DFT results

We ran r2SCAN on LaScAgGa (F-43m) and found that its reflection dip wavelength λ_dip is 560 nm and its dip reflectivity R_dip is 42 %. When DyRhGe (Pnma) is calculated with r2SCAN, the reflection dip wavelength λ_dip is 650 nm and the dip reflectivity R_dip is 42 %. When Sc4Rh3Au (P4/mmm) is calculated with r2SCAN, the reflection dip wavelength λ_dip is 410 nm and the dip reflectivity R_dip is 28 %. We ran r2SCAN on TiTa2C3 (Immm) and found that its reflection dip wavelength λ_dip is 490 nm and its dip reflectivity R_dip is 30 %. When YZrRu2 (Fm-3m) is calculated with r2SCAN, the reflection dip wavelength λ_dip is 480 nm and the dip reflectivity R_dip is 40 %. When CaMgAu4 (P6/mmm) is calculated with r2SCAN, the reflection dip wavelength λ_dip is 410 nm and the dip reflectivity R_dip is 36 %. When TmFe6Sn6 (P6/mmm) is calculated with r2SCAN, the reflection dip wavelength λ_dip is 470 nm and the dip reflectivity R_dip is 47 %. We ran r2SCAN on BaSrGaGe (Amm2) and found that its reflection dip wavelength λ_dip is 450 nm and its dip reflectivity R_dip is 40 %. We ran r2SCAN+U on SrLaMn2O6 (I-42m) and found that its reflection dip wavelength λ_dip is 480 nm and its dip reflectivity R_dip is 7 %. When La4ZnGa2 (R-3m) is calculated with r2SCAN, the reflection dip wavelength λ_dip is 540 nm and the dip reflectivity R_dip is 52 %. We ran r2SCAN on LaAu2GeSi (I4mm) and found that its reflection dip wavelength λ_dip is 730 nm and its dip reflectivity R_dip is 50 %. When ZrRhPdIn (F-43m) is calculated with r2SCAN, the reflection dip wavelength λ_dip is 740 nm and the dip reflectivity R_dip is 34 %.